First-principles data

[r²SCAN] ScS in P63/mmc: reflectance (450 nm) = 48 %, reflectance (550 nm) = 63 %, reflectance (633 nm) = 68 %, reflectance (650 nm) = 68 %
[r²SCAN] Sr₅Ru₂N₇ in #2: electron density of states mass = 4.9 m_e, effective density of conduction states at 300 K = 2.7e+20 per cm³, distance to the next conduction band of its spin = 0.00 eV, hole mass = 5.4 m_e, hole density of states mass = 5.4 m_e, effective density of valence states at 300 K = 3.1e+20 per cm³
[r2SCAN+rVV10] Ba₆P₂NS in #14: nearest neighbours (Ba–N) = 2.73 Å, nearest neighbours (Ba–S) = 3.07 Å, nearest neighbours (Ba–P) = 3.23 Å
[r²SCAN] YRhBi in #62: states at Fermi level with spin-orbit coupling = 0.48 per eV per atom